Simulation summary

Within r²SCAN, F on O's site in HfZrO4 (Pc) (on the O site with 1 Hf + 2 Zr neighbours at a mean 2.11 Å, net spin 0 μB at charge +1 and 1 μB at charge 0, in a metastable form at charge +1) (remark: the host also self-traps holes; such values missed their lab check) is found to have an emission width at 0 K (hole capture at charge 0) of 0.54 eV. Within LAK on r²SCAN geometries, an O atom (bonded to 2 Ga and 2 Zn; 3.82 Å from the defect) at interstitial H (charge +1; as a hydroxyl; nearest metals Ga at 2.3 Å, Zn at 2.3 Å, Ga at 2.7 Å, Ga at 3.0 Å and Ga at 3.6 Å) in a-GaZnO (Ga:Zn = 5:1) (remark: such values missed their lab check; a learned potential made the glass) is found to have a quadrupole coupling C_Q of ¹⁷O of 3.21 MHz.